{"formula": "HfSn2SiO8", "sg": "Cmmm, #65", "xc": "PET-OMAD-S (machine-learned potential)", "remark": "without LO-TO splitting", "highest-frequency Γ mode without LO–TO splitting [cm⁻¹]": 791}
{"formula": "3R-In2ZnS4", "case": "under biaxial strain of +0.5% in the (0001) plane", "xc": "DD-RSH-CAM", "computed VBM–CBM gap [eV]": 1.51, "lab value": "unstrained In2ZnS4 (R3m): band gap 2.86 eV (300 K, direct, allowed, optical)"}
{"formula": "ordered MnAl0.75Ga0.25Ge", "sg": "I4mm, #107", "xc": "PET-OMat-S (machine-learned potential)", "shear modulus (VRH average) [GPa]": 56.91, "Hill-averaged Young's modulus [GPa]": 147.0, "elastic constant C11 [GPa]": 215.2, "elastic constant C12 [GPa]": 68.95, "elastic constant C13 [GPa]": 65.93, "elastic constant C33 [GPa]": 225.6}
{"formula": "ordered Ti2Mo0.5W0.5Al3", "sg": "C2/m, #12", "case": "+1.6% axial strain in the [010] direction", "xc": "DFT-HSE06", "minimum optical phonon frequency ω_min at the Γ point (imaginary modes negative) [cm⁻¹]": 118.5}